DFT results

crystal & space group & functional & remark & net moment [μB per atom] \\
\hline
Sr$_2$(BO$_3$)(IO$_3$) & Pm, monoclinic & r²SCAN & - & 0.00 \\
ReAlSi & C2/m & r2SCAN+rVV10 & - & 0.00 \\
Y$_2$CO & I4$_1$/amd, tetragonal & r²SCAN & - & 0.00 \\
PrAu₂Si₂ & I4/mmm & r²SCAN & 4f moments left out & 0.00 \\
K2(NO3)I & R3m & r²SCAN & - & 0.00 \\
MoS$_3$ & P-1, triclinic & HSE06+D3 & - & 0.00 \\
GaAlCl$_4$ & P4/nbm, tetragonal & r2SCAN+D4 & - & 0.00 \\
NbW & P4/nmm & r²SCAN & - & 0.00 \\
GaSCl & Pnnm, orthorhombic & vdW-DF3-opt2 & - & 0.00 \\
SnCl$_2$F$_2$ & P2/c, monoclinic & rev-vdW-DF2 & - & 0.00 \\
NdAl₂Ge₂ & P3̄m1 & r²SCAN & 4f moments left out & 0.00 \\
SrZnSn$_2$O$_6$ & R3, rhombohedral & r²SCAN & - & 0.00 \\